Simulation summary

CrSiS3 (space group R-3, rhombohedral)
functional: r²SCAN+rVV10
maximum local magnetic moment: 2.76 μB
saturation magnetisation μ_0M_s: 0.00 T
energy gain of the FM state over the most stable alternative spin configuration: -32 meV per magnetic atom